Computed values

Mo(110) slab with a p(2×1) array of O adatoms in threefold-coordinated hollows (½ monolayer), surface Mo atom (bonded to 2 O and 10 Mo, and to C of the adsorbate; 1.1 Å below the adsorbate-free surface's top heavy atom) beside the adsorbed product of the step InMe3 → InMe2* + Me*, θ = 0.89 nm⁻² / r²SCAN+rVV10 (remark: the product may have lower forms) / min. Mo-O bond distance 2.05 Å / longest Mo-O bond distance 2.16 Å / shortest Mo–Mo bond length 2.61 Å / largest bonded Mo–Mo distance 3.18 Å / distance from surface Mo to the bonded C atom of the adsorbate 2.45 Å
a shorted capacitor of polar (Pca21) ZrO2 (001) between Mo(110) electrodes, 8 cation planes thick, bcc Mo strained to fit the film, abrupt single-domain model, polarization counted from cubic fluorite, with 1/2 O removed and 1/2 F added for each outermost cation at its top interface, polarized toward the top interface / r²SCAN+rVV10 (remark: not checked against measurements) / shift in the top-electrode electron injection barrier, referenced to the stoichiometric interface 0.24 eV